At the HSE06 ΔSCF on r2SCAN+rVV10 geometries level, a C atom (in C2H4; bonded to 2 H and C, and to Si of the surface; one of 2 alike) of reacted C2H4 (inserted into a surface Si-Si bond) on F-covered Si(100)-p(2×1) with all dimers doubly occupied (one F per dimer Si) (adsorbed at a surface density of 0.85 × 10¹⁴ per cm²) (remark: not checked against measurements; other products may be lower) shows a C 1s core-level shift (CLS) from the line of C with bonds to 2 H and to C in gas-phase C2H4 of -0.33 eV.

At the RPBE ΔSCF on r2SCAN+rVV10 geometries level, a C atom (in C4H9O; bonded to 2 H and 2 C; one of 2 alike) of reacted butanal (turned into C4H9O (with H from the slab, on Ru)) on Ru(0001) with 1 ML of H in fcc sites (adsorbed at a surface density of 0.99 × 10¹⁴ per cm²) (remark: not checked against measurements; other products may be lower; the hole is probably overscreened in this small cell) shows a core-level C 1s binding-energy shift (relative to C bonded to 2 H and 2 C in gaseous butanal, a mean over 2 such atoms, after adding the adsorbate-free surface's work function) of -1.40 eV.

According to HSE06 ΔSCF on r2SCAN+rVV10 geometries, a C atom (in C4H12GaN2; bonded to 3 H and N; one of 4 alike) of the adsorbed product of the step O-H* + Ga(NMe2)3 → O-Ga(NMe2)2* + HNMe2 on hydroxylated monoclinic HfO2(-111), with 2.3 terminal OH and 2.3 bridging OH per nm² (coverage 0.76 per nm²) (remark: not checked against measurements; the product may have lower forms) has a core-level C 1s binding-energy shift (relative to C bonded to 3 H and N in gaseous Ga(NMe2)3) of -0.52 eV.

According to r2SCAN ΔSCF on r2SCAN+rVV10 geometries, a C atom (in C4H12NSi; bonded to 3 H and C; one of 2 alike) of the adsorbed product of the step N-H* + SiH2(NEt2)2 → N-SiH2(NEt2)* + HNEt2 on NH/TiN(111) (1 ML, bulk-continuation N sites) (adsorbed at a surface density of 1.08 × 10¹⁴ per cm²) (remark: not checked against measurements; an idealized termination; the product may have lower forms; the hole is probably overscreened in this small cell; a charge-transfer final state, so the main line may lie higher) has a core-level C 1s binding-energy shift (relative to C bonded to 3 H and C in gaseous SiH2(NEt2)2, after adding the adsorbate-free surface's work function) of -1.33 eV and a final-state (screening) part of the C 1s shift (relative to C bonded to 3 H and C in gaseous SiH2(NEt2)2, after adding the adsorbate-free surface's work function) of -1.03 eV.

According to HSE06 ΔSCF on r2SCAN+rVV10 geometries, a C atom (in C2H5Al; bonded to 2 H and Al) of the adsorbed product of the step O-AlMe2* + O → O-AlMe(CH2)* + OH (earlier: AlMe3 monomer binds at O-H and loses Me as CH4) on hydroxyl-terminated α-Al2O3(0001) at a bridging OH coverage of 15.3 nm⁻² (adsorbed at a surface density of 0.73 × 10¹⁴ per cm²) (remark: not checked against measurements; the product may have lower forms; less sure, as electrons probably drifted into a level that the hole pulls down; about the mean of a spin-split line) has a chemical shift of the carbon 1s binding energy relative to carbon bound to 3 H and Al in vapour-phase trimethylaluminium of -1.29 eV.

At the RPBE ΔSCF on r2SCAN+rVV10 geometries level, a C atom (bonded to H and 2 C, and to Co of the surface; one of 2 alike) of intact adsorbed RuCp2 on bare Co(0001) slab (adsorbed at a surface density of 1.19 × 10¹⁴ per cm²) (remark: not checked against measurements; partly dissociated, with a bond stretched by over 18%; at best metastable, as a reacted form is lower) shows an EB(C 1s) + Φ(adsorbate-free surface) − EB(C 1s, C bonded to H, 2 C and Ru in RuCp2 gas) of -1.37 eV.

According to r2SCAN ΔSCF on HSE06 geometries, a C atom (bonded to 3 Si at 1.87 to 2.00 Å and 1 P at 1.90 Å; bonded to the added P; 1.3 Å into the 4H-SiC from the interface at the Si face (0001) of 4H-SiC) at a Si dangling bond (backed by three C) with P in place of the Si (charge 0; 0.5 Å into the 4H-SiC from the interface at the Si face (0001) of 4H-SiC) in a stack of SiO2 on the polar faces of 4H-SiC (model 3) (remark: atoms' shifts narrowly missed their lab check; one small model of the interface) has a C 1s core-level shift relative to the same atom in the defect-free structure of 0.33 eV.

According to PBEsol ΔSCF on r2SCAN+rVV10 geometries, a C atom (bonded to 2 H and 2 C; one of 2 alike) of intact adsorbed BuNH2 on SiO2 (amorphous, dried, strained and exposed Si, free OH: 1.4/nm²) (adsorbed at a surface density of 0.69 × 10¹⁴ per cm²) (remark: not checked against measurements; one small patch, and a learned potential made the glass; the surface is metastable, as it has a lower form) has a core-level C 1s binding-energy shift (relative to C bonded to 2 H and 2 C in gaseous BuNH2, a mean over 2 such atoms) of 0.30 eV.

At the r2SCAN ΔSCF on r2SCAN+rVV10 geometries level, a C atom (bonded to H and 2 C; one of 4 alike) of intact adsorbed benzotriazole on clean Ge(100)-p(2×2) with buckled dimers (adsorbed at a surface density of 0.78 × 10¹⁴ per cm²) (remark: not checked against measurements; less sure, as electrons probably drifted into a level that the hole pulls down) shows a core-level C 1s binding-energy shift (relative to C bonded to H and 2 C in gaseous benzotriazole, a mean over 4 such atoms) of -0.16 eV and a final-state (screening) part of the C 1s shift (relative to C bonded to H and 2 C in gaseous benzotriazole, a mean over 4 such atoms) of -1.56 eV.

According to PBEsol ΔSCF on r2SCAN geometries, a Sr–C defect pair (Sr_Hf–C_O) in ordered Hf0.5Zr0.5O2 [Pc] (polar orthorhombic phase, Hf and Zr in alternate (001) planes, charge 0, on the O site with 2 Zr at 2.04 to 2.16 Å and 1 Hf at 2.13 Å, atom: C with 2 O at 1.50 to 1.51 Å and 2 Zr at 2.12 to 2.25 Å, part of the defect) (remark: such values missed their lab check) has a C 1s BE shift referenced to the carbon-on-oxygen defect with charge -2 of 4.76 eV.

At the r2SCAN ΔSCF on r2SCAN+rVV10 geometries level, a C atom (in CH3In; bonded to 3 H and In) of reacted InMe3 (split into CH3In (on C and Si), CH3 (on Si) and CH3 (on C)) on bare 4H-SiC(11-20) (coverage 0.93 per nm²) (remark: not checked against measurements; other products may be lower) shows a C 1s core-level shift (CLS) referenced to C with 3 H and one In as bonded neighbors in the free TMIn molecule of -0.52 eV, an initial-state part of the C 1s shift relative to C bonded to 3 H and In in gaseous InMe3 of 1.04 eV and a relaxation contribution to the C 1s BE shift relative to C bonded to 3 H and In in the free InMe3 molecule of -1.56 eV.

According to PBEsol ΔSCF on r2SCAN+rVV10 geometries, a C atom (bonded to 3 H and N; one of 6 alike) of intact adsorbed ZrCp(NMe2)3 on bare Rh(111) slab (adsorbed at a surface density of 1.01 × 10¹⁴ per cm²) (remark: not checked against measurements) has a C 1s XPS chemical shift vs. C bonded to 3 H and N in gas-phase CpZr[N(CH3)2]3 (adsorbate-free surface work function added) of -0.21 eV.

According to HSE06 ΔSCF on r2SCAN+rVV10 geometries, a C atom (in C2H3O2; bonded to 2 O and C) of reacted acetic acid (split into C2H3O2 (on Si) and H (on N)) on amorphous Si3N4 (F: 4.3 nm⁻², NH: 4.3 nm⁻²) (adsorbed at a surface density of 0.86 × 10¹⁴ per cm²) (remark: not checked against measurements; one small patch, and a learned potential made the glass; the surface is metastable, as it has a lower form; other products may be lower; less sure, as electrons probably drifted into a level that the hole pulls down) has a C 1s core-level shift (CLS) from the line of C with bonds to 2 O and to C in gas-phase AcOH of -1.17 eV.

According to r2SCAN ΔSCF on r2SCAN+rVV10 geometries, a C atom (in C4H13N2Si; bonded to 3 H and N; one of 4 alike) of the adsorbed product of the step O-H* + SiH(NMe2)3 → O-SiH(NMe2)2* + HNMe2 on hydroxylated cubic bixbyite In2O3(111) (3.4 bridging OH/nm²) (adsorbed at a surface density of 0.56 × 10¹⁴ per cm²) (remark: not checked against measurements; the product may have lower forms) has a ΔBE(C 1s) vs. C bonded to 3 H and N in SiH(NMe2)3(g) of -0.99 eV, an initial-state component of the C 1s chemical shift with respect to C with one N and 3 H neighbours in tris(dimethylamino)silane vapour of 0.19 eV and a ΔEFS, final-state part of the C 1s CLS referenced to C bound to 3 H and N in gaseous HSi(NMe2)3 of -1.18 eV.

At the PBEsol ΔSCF on r2SCAN+rVV10 geometries level, a C atom (in C5H7O2; bonded to O and 2 C; one of 2 alike) of reacted acetylacetone (enol) (split into C5H7O2 (on Zn) and H (on O)) on bare wurtzite ZnO(10-10) surface (adsorbed at a surface density of 0.75 × 10¹⁴ per cm²) (remark: not checked against measurements; other products may be lower; less sure, as electrons probably drifted into a level that the hole pulls down) shows a ΔEB C 1s vs. gas-phase Hacac C bonded to O and 2 C (C–O 1.25 Å, C–C 1.43–1.50 Å) of -0.96 eV.

According to PBEsol ΔSCF on r2SCAN+rVV10 geometries, a C atom (in C2H3O2; bonded to 2 O and C, and to C of the surface) of reacted acetic acid (split into C2H3O2 (on C) and H (on C)) on clean diamond(100)-(2×1) surface with symmetric dimers (adsorbed at a surface density of 0.99 × 10¹⁴ per cm²) (remark: not checked against measurements; other products may be lower) has a C 1s core-level shift (CLS) from the line of C with bonds to 2 O and to C in gas-phase AcOH of -1.99 eV.

At the r2SCAN ΔSCF on r2SCAN+rVV10 geometries level, a C atom (in C3H7O; bonded to 3 H and C; one of 2 alike) of reacted Ti(OiPr)4 (split into C9H21O3Ti (on Mo and O) and C3H7O (on Mo)) on Mo(110) slab with a p(2×1) array of O adatoms in threefold-coordinated hollows (½ monolayer) (adsorbed at a surface density of 0.55 × 10¹⁴ per cm²) (remark: not checked against measurements; other products may be lower) shows a core-level C 1s binding-energy shift (relative to C bonded to 3 H and C in gaseous Ti(OiPr)4, after adding the adsorbate-free surface's work function) of -0.30 eV, an initial-state part of the C 1s shift (relative to C bonded to 3 H and C in gaseous Ti(OiPr)4, after adding the adsorbate-free surface's work function) of 1.32 eV and a final-state (screening) part of the C 1s shift (relative to C bonded to 3 H and C in gaseous Ti(OiPr)4, after adding the adsorbate-free surface's work function) of -1.62 eV.

At the r2SCAN ΔSCF on r2SCAN+rVV10 geometries level, a C atom (in C6H16HfN2; bonded to 3 H and N; one of 2 alike) of the adsorbed product of the step O-H* + O-Hf(NEtMe)3* → (O)2Hf(NEtMe)2* + HNEtMe (earlier: Hf(NEtMe)4 binds at O-H and loses NEtMe as HNEtMe) on hydroxylated hexagonal La2O3(0001), with 10.0 OH per nm² (coverage 0.83 per nm²) (remark: not checked against measurements; one of several forms of this termination; the surface is metastable, as it has a lower form; the product may have lower forms; a little less sure, as it converged slowly) shows a C 1s core-level shift (CLS) vs. C bonded to 3 H and N in gas-phase TEMAH, averaged over 4 such atoms of -1.74 eV and a relaxation part of the C 1s core-level binding-energy shift relative to C with 3 H and N neighbors in isolated gas-phase tetrakis(ethylmethylamino)hafnium, averaged over 4 such atoms of -0.78 eV.

According to PBEsol ΔSCF on r2SCAN+rVV10 geometries, a C atom (bonded to 3 H and C; 2.1 Å above the adsorbate-free surface's top heavy atom; one of 2 alike) of intact adsorbed GaEt3 on bare m-ZrO2(-111) surface (adsorbed at a surface density of 0.75 × 10¹⁴ per cm²) (remark: not checked against measurements) has a ΔBE(C 1s) vs. C bonded to 3 H and C in GaEt3(g) of -1.17 eV.

According to HSE06 ΔSCF on r2SCAN+rVV10 geometries, a C atom (in C2H6In; bonded to 3 H and In; C-In 2.17 Å) of the adsorbed product of the step InMe3 → InMe2* + Me* on pristine InP(110) (adsorbed at a surface density of 0.68 × 10¹⁴ per cm²) (remark: not checked against measurements; the product may have lower forms) has a C 1s core-level shift (CLS) referenced to C with 3 H and one In as bonded neighbors in the free TMIn molecule of -0.59 eV.

According to PBEsol ΔSCF on r2SCAN+rVV10 geometries, a C atom (in CH3; bonded to 3 H, and to 3 Cu of the surface) of the adsorbed product of the step InMe3 → InMe2* + Me* on bare Cu(111) slab (adsorbed at a surface density of 1.14 × 10¹⁴ per cm²) (remark: not checked against measurements; the product may have lower forms) has a ΔBE(C 1s) vs. C bonded to 3 H and In in InMe3(g) (adsorbate-free surface work function added) of -0.81 eV.

According to HSE06 ΔSCF on r2SCAN+rVV10 geometries, a C atom (in C6H19N3OTa; bonded to 3 H and N; one of 6 alike) of the adsorbed product of the step O-Ta(NMe2)4* + H2O → O-Ta(NMe2)3(OH)* + HNMe2 (earlier: Ta(NMe2)5 binds at O-H and loses NMe2 as HNMe2) on a-InGaZnO4 with OH coverage of 6.9 nm⁻² (adsorbed at a surface density of 0.86 × 10¹⁴ per cm²) (remark: not checked against measurements; one small patch, and a learned potential made the glass; the surface is metastable, as it has a lower form; the product may have lower forms) has a C 1s XPS binding-energy shift relative to C bonded to 3 H and N in gas-phase pentakis(dimethylamino)tantalum of -0.43 eV.

According to r2SCAN ΔSCF on r2SCAN+rVV10 geometries, a C atom (in C4H12NSi; bonded to 3 H and N; C-N 1.47 Å) of reacted SiMe2(NMe2)2 (split into C4H12NSi (on Ta) and C2H6N (on Ta)) on bare θ-TaN(0001), ending in Ta (adsorbed at a surface density of 1.12 × 10¹⁴ per cm²) (remark: not checked against measurements; the surface is metastable, as it has a lower form; other products may be lower) has a work-function-corrected C 1s BE shift (adsorbate-free surface Φ added) relative to C bonded to 3 H and N in gas-phase Me2Si(NMe2)2 of -0.30 eV, an initial-state part of the C 1s shift (relative to C bonded to 3 H and N in gaseous SiMe2(NMe2)2, after adding the adsorbate-free surface's work function) of 2.03 eV and a final-state (screening) part of the C 1s shift (relative to C bonded to 3 H and N in gaseous SiMe2(NMe2)2, after adding the adsorbate-free surface's work function) of -2.33 eV.

According to PBEsol ΔSCF on r2SCAN+rVV10 geometries, a C atom (in CO; bonded to O, and to O of the surface) of reacted Cr(CO)6 (split into C4CrO4 (on Ir), CO2 (with O from the slab, with no bond to the surface) and CO (on Ir)) on p(2×2)-O/Ir(111) (0.25 ML, fcc hollow) (adsorbed at a surface density of 0.98 × 10¹⁴ per cm²) (remark: not checked against measurements; other products may be lower) has a C 1s BE shift (adsorbate-free surface WF added, ref. C bound to O and Cr in Cr(CO)6 gas) of 0.97 eV.

At the r2SCAN ΔSCF on r2SCAN+rVV10 geometries level, a C atom (in C2H5Zn; bonded to 2 H, C and Zn) of the adsorbed product of the step ZnEt2 → ZnEt* + Et* on bare Pd(111) slab (adsorbed at a surface density of 0.95 × 10¹⁴ per cm²) (remark: not checked against measurements; the product may have lower forms) shows a core-level C 1s binding-energy shift (relative to C bonded to 2 H, C and Zn in gaseous ZnEt2, after adding the adsorbate-free surface's work function) of -1.31 eV, an initial-state part of the C 1s shift (relative to C bonded to 2 H, C and Zn in gaseous ZnEt2, after adding the adsorbate-free surface's work function) of 1.03 eV and a final-state (screening) part of the C 1s shift (relative to C bonded to 2 H, C and Zn in gaseous ZnEt2, after adding the adsorbate-free surface's work function) of -2.34 eV.

At the HSE06 ΔSCF on r2SCAN+rVV10 geometries level, a C atom (bonded to H, C and N; 1.2 Å above the adsorbate-free surface's top heavy atom) of intact adsorbed imidazole on TiO2(001) (anatase, hydroxylated, terminal OH at 4.7 nm⁻²) (adsorbed at a surface density of 0.78 × 10¹⁴ per cm²) (remark: not checked against measurements; the real surface's full reconstruction is left out) shows a core-level C 1s binding-energy shift (relative to C bonded to H, C and N in gaseous imidazole, 1.37 and 1.37 Å from its heavy neighbours) of 0.35 eV.

According to RPBE ΔSCF on r2SCAN+rVV10 geometries, a C atom (in C12H10Co2O6; bonded to O and Co; one of 4 alike) of reacted dicobalt hexacarbonyl tert-butylacetylene (rearranged) on bare Al(111) slab (adsorbed at a surface density of 0.91 × 10¹⁴ per cm²) (remark: not checked against measurements; other products may be lower) has a core-level C 1s binding-energy shift (relative to C bonded to O and Co in gaseous CCTBA, a mean over 6 such atoms, after adding the adsorbate-free surface's work function) of -2.62 eV.

According to HSE06 ΔSCF on r2SCAN+rVV10 geometries, a C atom (in C13H17HfO; bonded to H, 2 C and Hf; one of 8 alike) of reacted Hf(MeCp)2Me(OMe) (split into C13H17HfO (on O) and CH3 (on Cu)) on pristine Cu2O(111) (adsorbed at a surface density of 0.81 × 10¹⁴ per cm²) (remark: not checked against measurements; another termination may be more stable; the surface is metastable, as it has a lower form; includes a rearrangement of the slab; other products may be lower) has a core-level C 1s binding-energy shift (relative to C bonded to H, 2 C and Hf in gaseous Hf(MeCp)2Me(OMe), a mean over 8 such atoms) of 0.03 eV.

At the PBEsol ΔSCF on r2SCAN+rVV10 geometries level, a C atom (in C6H18N3Ti; bonded to 3 H and N; one of 6 alike) of the adsorbed product of the step Ti(NMe2)4 → Ti(NMe2)3* + NMe2* on bare Pt(111) slab (adsorbed at a surface density of 0.94 × 10¹⁴ per cm²) (remark: not checked against measurements; the program warned about the relaxation's electronic state; the product may have lower forms) shows a core-level C 1s binding-energy shift (relative to C bonded to 3 H and N in gaseous Ti(NMe2)4, a mean over 8 such atoms, after adding the adsorbate-free surface's work function) of 0.19 eV.